First-principles data

* rock-salt ZnO in Fm-3m, (110) surface, 6.0 Å film: PBEsol+D3(BJ) specific surface energy 2.37 J/m²